HLi2O8P2Sc (P21) | r²SCAN | magnitude of CQ(H): 0.119 MHz | highest NQR transition frequency for H: 0.094 MHz
MnRb3S8Sc3 (R-3m) | r2SCAN+rVV10 | magnitude of CQ(Mn): 2.23 MHz | highest NQR transition frequency for Mn: 0.670 MHz | zz component of the Sc electric-field-gradient tensor in its principal axis system: 1.38 ×10²¹ V/m² | Sc-site field-gradient asymmetry parameter: 0.01 | magnitude of CQ(Sc): 7.33 MHz | highest NQR transition frequency for Sc: 1.57 MHz
ZrIrGa (Pnma) | r²SCAN | magnitude of CQ(Ga): 22.2 MHz | highest NQR transition frequency for Ga: 12.1 MHz
ScHfZnGa (P4mm) | r²SCAN | magnitude of CQ(Hf): 356 MHz | highest NQR transition frequency for Hf: 76.3 MHz | zz component of the Zn electric-field-gradient tensor in its principal axis system: 2.61 ×10²¹ V/m² | Zn-site field-gradient asymmetry parameter: 0.00 | magnitude of CQ(Zn): 7.69 MHz | highest NQR transition frequency for Zn: 2.31 MHz
CoH6La (R-3m) | r²SCAN | magnitude of CQ(Co): 22.4 MHz | highest NQR transition frequency for Co: 4.81 MHz | zz component of the H electric-field-gradient tensor in its principal axis system: 1.07 ×10²¹ V/m² | H-site field-gradient asymmetry parameter: 0.35 | magnitude of CQ(H): 0.074 MHz | highest NQR transition frequency for H: 0.062 MHz
NbS8Ta3 (R-3m) | r2SCAN+rVV10 | magnitude of CQ(Nb): 50.4 MHz | highest NQR transition frequency for Nb: 8.41 MHz
GdNaSTe (R3m) | r2SCAN+rVV10 | magnitude of CQ(Gd): 97.5 MHz | highest NQR transition frequency for Gd: 48.7 MHz | zz component of the Te electric-field-gradient tensor in its principal axis system: 3.89 ×10²¹ V/m² | Te-site field-gradient asymmetry parameter: 0.01 | zz component of the S electric-field-gradient tensor in its principal axis system: -0.93 ×10²¹ V/m² | S-site field-gradient asymmetry parameter: 0.01
CoPt3Sc4 (I4/mmm) | r²SCAN | magnitude of CQ(Co): 6.27 MHz | highest NQR transition frequency for Co: 1.34 MHz